r2SCAN run on beta-Si₃N₄, point defect As_Si, μ_tot(q = -4) = 1 μB, μ_tot(q = -5) = 0 μB (remark: it has rearranged away from the named sites; one charge is never the lowest (negative U); an unsure charge correction; such energies were too low in their lab check) finished: vertical photoionization energy for electron emission from charge state -5 = 1.05 eV, classical (Franck-Condon) emission energy for radiative hole capture at charge -5 = 3.94 eV
HISS run on β-Ga₂O₃, point defect Mg_Ga, Ga site, CN = 6 (O), d_avg = 2.00 Å, M = 2 μB (q = +1), 1 μB (q = 0), metastable at q = 0 (remark: the host also self-traps holes; such values missed their lab check) finished: Franck-Condon photoionization energy for hole release from charge +1 = 2.30 eV
HISS run on 4H-SiC, point defect V_C, quasi-cubic C site, spin moment 1 μB in charge state -1 and 0 μB in charge state -2 (remark: one charge is never the lowest (negative U); this level is far from its measurements; such values missed their lab check) finished: vertical photoionization energy for electron emission from charge state -2 = 1.28 eV, classical (Franck-Condon) emission energy for radiative hole capture at charge -2 = 2.40 eV
DD-r2SCAN run on ZnGaInO₄ (P2/m), nearest-neighbor V_Ga–V_O pair, cation-ordered model, O sublattice site surrounded by 2 Ga + 2 Zn at 2.03 Å on average, spin moment 1 μB at charge +2 and 2 μB at charge +1, higher-energy local minimum at charge +1 (remark: one charge is never the lowest (negative U); such values missed their lab check) finished: vertical photoionization energy for electron emission from charge state +1 = 1.98 eV, classical (Franck-Condon) emission energy for radiative hole capture at charge +1 = 2.10 eV
HSE06 run on wurtzite GaN (P6₃mc), point defect Irᵢ, μ_tot(q = 0) = 1 μB, μ_tot(q = -1) = 0 μB (remark: such energies were too low in their lab check) finished: vertical photoionization energy for electron emission from charge state -1 = 1.21 eV, classical (Franck-Condon) emission energy for radiative hole capture at charge -1 = 2.00 eV, Franck-Condon photoionization energy for hole release from charge 0 = 3.17 eV
r2SCAN run on monoclinic HfO₂, nearest-neighbor In_Hf–V_O pair, at the O site with 3 Hf neighbors (average distance 2.08 Å), spin moment 0 μB in the -1 charge state and 1 μB in the -2 charge state (remark: one charge would lose its carrier to a band; such energies were too low in their lab check) finished: vertical photoionization energy for electron emission from charge state -2 = 0.78 eV
HISS run on α-quartz SiO₂ (P3₂21), point defect Cᵢ, μ_tot(q = -1) = 1 μB, μ_tot(q = -2) = 0 μB (remark: such values missed their lab check) finished: vertical photoionization energy for electron emission from charge state -2 = 2.66 eV, classical (Franck-Condon) emission energy for radiative hole capture at charge -2 = 6.31 eV
HSE06 run on rutile GeO₂ (P4₂/mnm), point defect Ti_Ge, μ_tot(q = 0) = 0 μB, μ_tot(q = -1) = 1 μB (remark: such energies were too low in their lab check) finished: vertical photoionization energy for electron emission from charge state -1 = 1.07 eV, classical (Franck-Condon) emission energy for radiative hole capture at charge -1 = 2.71 eV
r2SCAN run on baddeleyite (ZrO₂), point defect Ru_Zr, μ_tot(q = -2) = 0 μB, μ_tot(q = -3) = 1 μB (remark: a lower electronic state was found; one charge is never the lowest (negative U); one charge would lose its carrier to a band; such energies were too low in their lab check) finished: vertical photoionization energy for electron emission from charge state -3 = 2.15 eV
r2SCAN run on Si-I, nearest-neighbor Te_Si–V_Si pair, μ_tot(q = 0) = 2 μB, μ_tot(q = -1) = 1 μB (remark: the spin is unsure; such energies were too low in their lab check) finished: vertical photoionization energy for electron emission from charge state -1 = 0.23 eV, classical (Franck-Condon) emission energy for radiative hole capture at charge -1 = 0.54 eV
HISS run on α-Al₂O₃, point defect Hᵢ, μ_tot(q = +1) = 0 μB, μ_tot(q = 0) = 1 μB (remark: one charge is never the lowest (negative U); such values missed their lab check) finished: vertical photoionization energy for electron emission from charge state 0 = 7.29 eV, classical (Franck-Condon) emission energy for radiative hole capture at charge 0 = 2.16 eV
r2SCAN run on hexagonal La₂O₃, point defect Hᵢ, spin magnetic moments of 1 and 0 μB in charge states 0 and -1, respectively, metastable in charge state 0 (remark: one charge is never the lowest (negative U); the host also self-traps holes; such energies were too low in their lab check) finished: Franck-Condon photoionization energy for hole release from charge 0 = 2.32 eV
DD-r2SCAN run on bixbyite In₂O₃ (Ia3̄), point defect Oᵢ, μ_tot(q = -1) = 1 μB, μ_tot(q = -2) = 0 μB (remark: one charge is never the lowest (negative U); such values missed their lab check) finished: vertical photoionization energy for electron emission from charge state -2 = 2.16 eV